compound & space group & case & method & result \\
\hline
Ti$_2$TaMo$_5$ & P4/mmm & - & OFR2 & density of states within about 0.4 eV of the Fermi level 1.074 states/eV per atom \\
Ir$_8$Ni$_3$ & C2/m & P = 5 GPa & SOGGA11 & density of states within about 0.4 eV of the Fermi level 1.234 states/eV per atom \\
YZnAl & P6$_3$/mmc & - & TM & density of states within about 0.4 eV of the Fermi level 0.564 states/eV per atom \\
AuSbAs & P2$_1$3 & P = 2 GPa & N12 & density of states within about 0.4 eV of the Fermi level 0.392 states/eV per atom \\
Ni$_5$Al$_3$ & P3m1 & non-spin-polarized & DFT-HSE06 & density of states within about 0.4 eV of the Fermi level 0.563 states/eV per atom \\
Hf4Mn2Ir4NiPtAl4 & I-42m & - & DFT-HSE06 & density of states within about 0.4 eV of the Fermi level 0.222 states/eV per atom \\
Zr$_2$Pt$_2$Te$_3$Se$_5$ & Pm & uniaxial strain ε = -0.8% along [010] & r2SCAN+rVV10 & density of states within about 0.4 eV of the Fermi level 0.184 states/eV per atom; energy relative to the unstrained cell 0.542 meV/atom; uniaxial stress, positive in tension -0.852 GPa \\
PdAu$_2$In$_6$ & C2/m & ordered Immm structure & EV93 & density of states within about 0.4 eV of the Fermi level 0.347 states/eV per atom \\